DFT (PBEsol) gives TiNb3S6 (titanium niobium sulfide) (No. 36) a density of 4.94 g/cm³, an energy above competing phases of 31 meV/atom and a states at Fermi level of 0.32 per eV per atom.
r2SCAN+rVV10 gives Zn3CoTe4 (zinc cobalt telluride) (No. 115) a density of 5.77 g/cm³ and a cohesive energy of 2.89 eV/atom.
r2SCAN+U gives In2MoO5 (indium molybdenum oxide) (No. 14) a density of 6.91 g/cm³ and an energy above competing phases of 75 meV/atom.
r2SCAN+rVV10 predicts that Mg4HfN4 (magnesium hafnium nitride) (No. 58) has a density of 4.70 g/cm³, an energy above competing phases of 79 meV/atom and a cohesive energy of 4.91 eV/atom.
r2SCAN+rVV10 predicts that La2Te3 (lanthanum telluride) (No. 62) (no spin) has a density of 6.42 g/cm³ and a cohesive energy of 5.07 eV/atom. Experimentally, La2Te3 (I-43d) has a cohesive energy of 4.76 eV per atom (heats of formation). Experimentally, La2Te3 (Th3P4-defect structure, I-43d) has a density of 6.6 g/cm³.
r2SCAN meta-GGA gives Al7C (aluminum carbide) (No. 166) a density of 2.79 g/cm³, an energy above competing phases of 135 meV/atom, a cohesive energy of 4.02 eV/atom and a states at Fermi level of 0.32 per eV per atom.
r2SCAN meta-GGA gives TcNiSi2 (technetium nickel silicide) (No. 4) a density of 7.15 g/cm³, an energy above competing phases of 81 meV/atom, a cohesive energy of 5.53 eV/atom and a states at Fermi level of 0.63 per eV per atom.
r2SCAN+rVV10 gives MoCoPd3P5 (molybdenum cobalt palladium phosphide) (No. 129) a density of 7.20 g/cm³, an energy above competing phases of 366 meV/atom, a cohesive energy of 4.40 eV/atom and a states at Fermi level of 0.43 per eV per atom.
r2SCAN+rVV10 gives Au3SeF (P1) a density of 12.02 g/cm³, an energy above competing phases of 148 meV/atom, a cohesive energy of 3.34 eV/atom and a states at Fermi level of 0.18 per eV per atom.
r2SCAN meta-GGA predicts that TiWC2 (titanium tungsten carbide) (No. 194) has a density of 10.44 g/cm³, an energy above competing phases of -4 meV/atom, a cohesive energy of 7.58 eV/atom and a states at Fermi level of 0.11 per eV per atom.
r2SCAN+rVV10 gives ZrRu2O7 (zirconium ruthenium oxide) (No. 65) a density of 5.39 g/cm³, an energy above competing phases of 182 meV/atom and a cohesive energy of 5.64 eV/atom.
r2SCAN+U gives Cu2FeRh3O7 (copper iron rhodium oxide) (No. 2) a density of 6.57 g/cm³ and an energy above competing phases of 64 meV/atom.
r2SCAN+rVV10 predicts that C12N (No. 148) has a density of 2.36 g/cm³, an energy above competing phases of 67 meV/atom and a cohesive energy of 7.42 eV/atom.
r2SCAN meta-GGA gives W3O5 (tungsten oxide) (No. 2) a density of 10.82 g/cm³, an energy above competing phases of 103 meV/atom and a cohesive energy of 6.63 eV/atom.
r2SCAN+rVV10 predicts that MgCoTe3 (magnesium cobalt telluride) (No. 31) has a density of 6.54 g/cm³, an energy above competing phases of 60 meV/atom, a cohesive energy of 3.33 eV/atom and a states at Fermi level of 0.18 per eV per atom.
r2SCAN+rVV10 gives Y2Mg3As2P2 (Pm) a density of 3.68 g/cm³, an energy above competing phases of 84 meV/atom and a cohesive energy of 4.23 eV/atom.
r2SCAN meta-GGA predicts that W6Ge (tungsten germanide) (No. 129) has a density of 17.77 g/cm³, an energy above competing phases of 36 meV/atom, a cohesive energy of 7.35 eV/atom and a states at Fermi level of 0.34 per eV per atom.
r2SCAN meta-GGA gives intermetallic V6InSn (No. 38) (no spin) a density of 7.35 g/cm³, a cohesive energy of 4.25 eV/atom and a states at Fermi level of 1.085 per eV per atom.
r2SCAN meta-GGA predicts that ZnAl2Se4 (Imma) has a density of 5.00 g/cm³, an energy above competing phases of 208 meV/atom and a cohesive energy of 3.46 eV/atom. Experiment gives ZnAl2Se4 (I-4) a density of 4.37 g/cm³ (direct experimental density, not x-ray).
r2SCAN+rVV10 gives Au2WSiTe5 (No. 2) a density of 8.25 g/cm³, an energy above competing phases of 85 meV/atom, a cohesive energy of 3.74 eV/atom and a states at Fermi level of 0.29 per eV per atom.
r2SCAN meta-GGA gives LaAlZrO5 (C2) a density of 6.12 g/cm³, an energy above competing phases of 76 meV/atom and a cohesive energy of 7.02 eV/atom.
r2SCAN+U+rVV10 predicts that NiMo2O7 (nickel molybdenum oxide) (No. 141) has a density of 4.03 g/cm³ and an energy above competing phases of 297 meV/atom.
vdW-DF-cx predicts that PdS2O7 (No. 87) has a density of 2.86 g/cm³ and an energy above competing phases of 13 meV/atom.
r2SCAN meta-GGA predicts that intermetallic Co2NiAl4 (No. 123) has a density of 5.21 g/cm³, an energy above competing phases of 64 meV/atom, a cohesive energy of 4.56 eV/atom and a states at Fermi level of 0.37 per eV per atom.